Calculations on orthorhombic Lu₂Sc₆SbAs₇ (Imm2, #44) (-2% uniaxial strain along [010]) with r²SCAN yield a longest Sb bond length in the first coordination shell of 2.916 Å and a ⟨ε⊥⟩ of 0.311 %.
With r²SCAN, we obtain for monoclinic MgZnBiSbN₄ (Pc, #7) (+2% biaxial strain in the (001) plane) a longest Sb bond length in the first coordination shell of 2.022 Å and a relative change in the (001) interplanar spacing of -2.934 %.
Calculations on AgAu5Sn4Sb4 (P-1) with r²SCAN yield a longest Sb bond length in the first coordination shell of 3.169 Å.
With HSE06, we obtain for orthorhombic Ga₄AlAs₃Sb₂ (Imm2, #44) (+0.75% biaxial strain in the (100) plane) a longest Sb bond length in the first coordination shell of 2.628 Å and a relative change in the (100) interplanar spacing of -0.390 %.
Calculations on orthorhombic K₄Cu₂AsSb (Amm2, #38) (-1% uniaxial strain along [100]) with HSE06 yield a longest Sb bond length in the first coordination shell of 2.529 Å.
Calculations on monoclinic Ga₇AlAs₂Sb₆ (Pm, #6) (+0.8% biaxial strain in the (001) plane) with r²SCAN yield a longest Sb bond length in the first coordination shell of 2.688 Å and a relative change in the (001) interplanar spacing of -0.692 %.